{"compound": "CuMnBiSe3", "space_group": "#11", "system": "(001)-oriented surface, thickness t = 16.5 Å", "method": "PBEsol+DMFT", "remark": "not the ground state", "maximum PM-phase persistent d-shell moment [μB]": 4.813, "instantaneous d-shell moment (maximum over sites) [μB]": 4.833}
{"compound": "RhCo2", "space_group": "#227", "method": "PBEsol+DMFT", "maximum PM-phase persistent d-shell moment [μB]": 0.881, "instantaneous d-shell moment (maximum over sites) [μB]": 1.654}
{"compound": "Ru2CoCuAl2", "space_group": "#123", "system": "(110)-oriented surface, thickness t = 6.1 Å", "method": "PBEsol+DMFT", "maximum PM-phase persistent d-shell moment [μB]": 0.454, "instantaneous d-shell moment (maximum over sites) [μB]": 1.535, "mass enhancement m*/m": 1.537}
{"compound": "Fe4CoGa", "space_group": "#123", "system": "substitutional tin impurity at the gallium site, sublattice concentration 1/4", "method": "PBEsol+DMFT", "maximum PM-phase persistent d-shell moment [μB]": 2.364, "instantaneous d-shell moment (maximum over sites) [μB]": 2.653}
{"compound": "Ti4MoC4N", "space_group": "#166", "system": "substitutional tungsten impurity at the molybdenum site, sublattice concentration 1/4", "method": "PBEsol+DMFT", "maximum PM-phase persistent d-shell moment [μB]": 0.082, "instantaneous d-shell moment (maximum over sites) [μB]": 1.727}
{"compound": "TiVRuSn", "space_group": "F-43m", "system": "(110) surface, 6.7 Å film", "method": "PBEsol+DMFT", "maximum PM-phase persistent d-shell moment [μB]": 2.851, "instantaneous d-shell moment (maximum over sites) [μB]": 3.167}
{"compound": "Fe3Pt2Ni", "space_group": "#12", "method": "PBEsol+DMFT", "maximum PM-phase persistent d-shell moment [μB]": 2.460, "instantaneous d-shell moment (maximum over sites) [μB]": 2.729}
{"compound": "LaRhPtAl2", "space_group": "#129", "system": "(100)-oriented surface, thickness t = 8.7 Å", "method": "PBEsol+DMFT", "maximum PM-phase persistent d-shell moment [μB]": 0.054, "instantaneous d-shell moment (maximum over sites) [μB]": 1.136, "mass enhancement m*/m": 1.025}
{"compound": "Sr2MnFeO6", "space_group": "#123", "system": "neutral oxygen vacancy defect (next to 1 Fe and 1 Mn), supercell of 40 atoms", "method": "PBEsol+DMFT", "maximum PM-phase persistent d-shell moment [μB]": 4.295, "instantaneous d-shell moment (maximum over sites) [μB]": 4.378}
{"compound": "MnCo2Pb", "space_group": "#225", "method": "PBEsol+DMFT", "maximum PM-phase persistent d-shell moment [μB]": 3.602, "instantaneous d-shell moment (maximum over sites) [μB]": 3.741}
{"compound": "Ti2CrIr", "space_group": "#225", "method": "PBEsol+DMFT", "maximum PM-phase persistent d-shell moment [μB]": 0.671, "instantaneous d-shell moment (maximum over sites) [μB]": 2.065}
{"compound": "RbMnCl2Br", "space_group": "#140", "system": "neutral manganese vacancy defect, supercell of 40 atoms", "method": "PBEsol+DMFT", "maximum PM-phase persistent d-shell moment [μB]": 4.852, "instantaneous d-shell moment (maximum over sites) [μB]": 4.867}
{"compound": "Rb2Mn3Se4", "space_group": "#72", "method": "PBEsol+DMFT", "remark": "not the ground state", "maximum PM-phase persistent d-shell moment [μB]": 4.795, "instantaneous d-shell moment (maximum over sites) [μB]": 4.816}
{"compound": "La3RhIn4", "space_group": "#229", "method": "PBEsol+DMFT", "maximum PM-phase persistent d-shell moment [μB]": 0.294, "instantaneous d-shell moment (maximum over sites) [μB]": 1.234, "mass enhancement m*/m": 1.124}
{"compound": "Hf2Zr2VS10", "space_group": "#12", "system": "neutral interstitial sulfur, supercell of 30 atoms", "method": "PBEsol+DMFT", "maximum PM-phase persistent d-shell moment [μB]": 1.635, "instantaneous d-shell moment (maximum over sites) [μB]": 2.184}
{"compound": "cubic perovskite BaNbO3", "space_group": "#221", "method": "PBEsol+DMFT", "maximum PM-phase persistent d-shell moment [μB]": 0.200, "instantaneous d-shell moment (maximum over sites) [μB]": 1.489}
{"compound": "Ba3RuFe2O9", "space_group": "#164", "system": "neutral iron vacancy defect, supercell of 30 atoms", "method": "PBEsol+DMFT", "maximum PM-phase persistent d-shell moment [μB]": 3.956, "instantaneous d-shell moment (maximum over sites) [μB]": 4.091}
{"compound": "FeAl6", "space_group": "#63", "system": "substitutional arsenic impurity at the aluminum site (site 3 of 3), sublattice concentration 1/24", "method": "PBEsol+DMFT", "maximum PM-phase persistent d-shell moment [μB]": 0.204, "instantaneous d-shell moment (maximum over sites) [μB]": 1.654}
{"compound": "GdMn2Si2", "space_group": "#139", "system": "(100)-oriented surface, thickness t = 5.8 Å", "method": "PBEsol+DMFT", "maximum PM-phase persistent d-shell moment [μB]": 2.879, "instantaneous d-shell moment (maximum over sites) [μB]": 3.166}
{"compound": "ScCoNiGa", "space_group": "#216", "system": "substitutional hafnium impurity at the scandium site, sublattice concentration 1/8", "method": "PBEsol+DMFT", "maximum PM-phase persistent d-shell moment [μB]": 0.532, "instantaneous d-shell moment (maximum over sites) [μB]": 1.466}
{"compound": "BaMn2Ge2", "space_group": "#139", "system": "substitutional potassium impurity at the barium site, sublattice concentration 1/5", "method": "PBEsol+DMFT", "maximum PM-phase persistent d-shell moment [μB]": 2.475, "instantaneous d-shell moment (maximum over sites) [μB]": 2.960}
{"compound": "CoNi", "system": "slab cut parallel to the (001) plane, ~8 Å slab cut parallel to {10-11} of the hexagonal parent structure, with Fe occupying the outermost Co sites", "method": "PBEsol+DMFT", "maximum PM-phase persistent d-shell moment [μB]": 2.518, "instantaneous d-shell moment (maximum over sites) [μB]": 2.749}
{"compound": "Ba2TiRuO6", "space_group": "#65", "method": "PBEsol+DMFT", "maximum PM-phase persistent d-shell moment [μB]": 0.980, "instantaneous d-shell moment (maximum over sites) [μB]": 1.773}
{"compound": "CrPd3", "space_group": "Fmmm", "method": "PBEsol+DMFT", "maximum PM-phase persistent d-shell moment [μB]": 4.246, "instantaneous d-shell moment (maximum over sites) [μB]": 4.348}
{"compound": "MnCo2CSn", "space_group": "#123", "method": "PBEsol+DMFT", "maximum PM-phase persistent d-shell moment [μB]": 0.925, "instantaneous d-shell moment (maximum over sites) [μB]": 2.123}
{"compound": "La2MnZnN", "space_group": "#123", "method": "PBEsol+DMFT", "maximum PM-phase persistent d-shell moment [μB]": 3.462, "instantaneous d-shell moment (maximum over sites) [μB]": 3.652}
{"compound": "TiCu3Al2", "space_group": "#194", "system": "neutral titanium vacancy defect, supercell of 48 atoms", "method": "PBEsol+DMFT", "maximum PM-phase persistent d-shell moment [μB]": 0.313, "instantaneous d-shell moment (maximum over sites) [μB]": 1.701}
{"compound": "TiMnO4", "space_group": "#13", "system": "neutral titanium vacancy defect, supercell of 24 atoms", "method": "PBEsol+DMFT", "remark": "not the ground state", "maximum PM-phase persistent d-shell moment [μB]": 2.512, "instantaneous d-shell moment (maximum over sites) [μB]": 2.849}
{"compound": "MnFe5PtCo", "space_group": "#38", "method": "PBEsol+DMFT", "maximum PM-phase persistent d-shell moment [μB]": 3.452, "instantaneous d-shell moment (maximum over sites) [μB]": 3.635}
{"compound": "Mn2FeGe", "space_group": "#123", "method": "PBEsol+DMFT", "maximum PM-phase persistent d-shell moment [μB]": 2.131, "instantaneous d-shell moment (maximum over sites) [μB]": 2.733}
{"compound": "Ti6CN2O3", "space_group": "#2", "method": "PBEsol+DMFT", "maximum PM-phase persistent d-shell moment [μB]": 0.129, "instantaneous d-shell moment (maximum over sites) [μB]": 1.484}
{"compound": "ScFeAl", "space_group": "#38", "system": "neutral iron vacancy defect (site 2 of 3), supercell of 36 atoms", "method": "PBEsol+DMFT", "maximum PM-phase persistent d-shell moment [μB]": 1.351, "instantaneous d-shell moment (maximum over sites) [μB]": 2.172}